Calculated properties

Si dangling bond (backed by two O and one Si) with added F near the interface of SiO2 on Si(111), 1.4 Å from interface 1 on the amorphous SiO2 side by HSE06 (remark: one site in one model; shallow levels aren't counted; a lower structure may be missing) => single stable charge state over the full range of EF in the Si gap 0.00 e